## FeRhGa2 in P4/mmm
r²SCAN results
DOS at EF: 0.18 per eV per atom